{"formula": "Au2Ga5", "sg": "I4/mmm", "case": "at 8 GPa", "xc": "DFT-PBE", "theoretical electronic band gap [eV]": 0.00}